When beta-CuSCN [P6₃mc] is calculated with DFT-r2SCAN, the shear modulus is 16 GPa and the Young's modulus is 45 GPa.

When Rh₅CaP₃ [Cmcm] is calculated with DFT-r2SCAN, the shear modulus is 56 GPa and the Young's modulus is 151 GPa.

We ran DFT-r2SCAN on NbSi [Pnma] and found that its shear modulus is 102 GPa and its Young's modulus is 261 GPa.

When FeP4O11 [P-1] is calculated with r2SCAN+U, the shear modulus is 29 GPa and the Young's modulus is 67 GPa.